Crystal	Space group	Method	Remark	Direction-averaged hole mass m$_h$ (harmonic mean) [m0]
orthorhombic F	Pbca	r2SCAN+D3(BJ)	doubtful: it relaxed to a cell whose proportions differ from the given one's by over 8%	8.530